Calculated properties

SrIn2P2 (R-3m, rhombohedral), (11-20) facet, t_film = 4.1 Å; HSE06; theoretical band gap 1.7 eV
Ti2WCu (P4/mmm, tetragonal), neutral vacancy on the tungsten sublattice, 32-atom cell, μ_i = μ_i(pure element); rev-vdW-DF2 (remark: doubtful: it includes the strain energy of another functional's geometry); defect formation energy 1.9 eV